Crystal; Case; Method; Remark; Result
aluminium nitride (AlN); complex formed by Al-site Ti and N-site C, charge -1, spin 1/2, about Cs symmetry, nucleus: Al with 4 N at 1.87 to 1.90 Å, 3.03 Å from the atom with the most spin, mean of 2 alike; PBEsol on HSE06 geometries; -; "quadrupole coupling eQVzz/h of ²⁷Al 1.44 MHz; net spin on the atom (in its Voronoi cell) 0.006 electrons"
decomposition of surface-bound Mo(cyclo-C(CH₂CH₂)CHCHCHCH) to adsorbed Mo and adsorbed cyclo-C(CH₂CH₂)CHCHCHCH on molybdenum (110); -; r2SCAN+rVV10//rev-vdW-DF2; "the same calculation in rev-vdW-DF2 missed its lab check; an adsorbate's ring lies on the surface, and has nearly left its metal; the barrier may be far too high, as the path may not begin at the reactant's lowest pose"; activation barrier from the adsorbed reactant 0.52 eV